HSE06 predicts that yttrium dialuminide (space group P6/mmm, hexagonal) (+2% biaxial strain in the (0001) plane, other dimensions held) has a density of states within about 0.2 eV of the Fermi energy of 0.344 states/eV per atom, a mean Fermi speed of 6.915 10⁵ m/s and a mean in-plane stress σ∥ (positive = tensile) of 4.081 GPa.
SCAN gives BaPtZn (space group P63/mmc) (remark: doubtful) a density of states within about 0.2 eV of the Fermi energy of 0.457 states/eV per atom.
PBEsol+SOC predicts that Rb2PdAuF6 (space group Fm-3m) (remark: doubtful: a missing or small moment may come from starting with too little spin, or none) has a density of states within about 0.2 eV of the Fermi energy of 0.292 states/eV per atom.
PBEsol predicts that Zr5C (space group R-3m) has a density of states within about 0.2 eV of the Fermi energy of 1.028 states/eV per atom, an isotropic shear modulus μ (Hill approximation) of 44.08 GPa, an E_VRH of 116.4 GPa, a C11 of 211.1 GPa, a C12 of 73.70 GPa and a C13 of 56.28 GPa.
PBEsol+SOC gives Fe2In3 (space group P-3m1) a density of states within about 0.2 eV of the Fermi energy of 0.486 states/eV per atom, a max. atomic spin moment ms of 2.309 μ_B and a largest orbital moment magnitude on any atom of 0.104 μ_B.
LDA predicts that InAu₂Sb (space group Pm, monoclinic) has a density of states within about 0.2 eV of the Fermi energy of 0.408 states/eV per atom and a mean Fermi speed of 9.128 10⁵ m/s.
LDA predicts that BaZnCu (space group P-6m2, hexagonal) (on the lattice of BaAuCu) has a density of states within about 0.2 eV of the Fermi energy of 0.636 states/eV per atom and a mean Fermi speed of 5.602 10⁵ m/s.
r²SCAN gives PdIn (space group Pm-3m, cubic) (+0.75% uniaxial strain along [111]) a density of states within about 0.2 eV of the Fermi energy of 0.311 states/eV per atom, a mean Fermi speed of 11.13 10⁵ m/s, a strain energy per atom of 0.264 meV per atom and an applied uniaxial stress (σ > 0 for tension) of 0.903 GPa.